At the r2SCAN+rVV10 level, the band of the bend of OH bonded to Hf and Si (the lower in wavenumber of 2 such; one mode per cell) at the reacting site before the step Hf-O-H* + ZrCl4 → Hf-O-ZrCl3* + HCl (earlier: HfCl4 binds at O-H and loses Cl as HCl, then H2O replaces the grafted group's Cl with OH, releasing HCl (three times)) on α-cristobalite SiO2(101) surface with 4.9 single silanol groups per nm² (lateral cell size 1.6 nm²) (remark: not checked against measurements; less sure, as it couples to atoms that were held) shows an out-of-plane IR intensity per cell of 16 km/mol.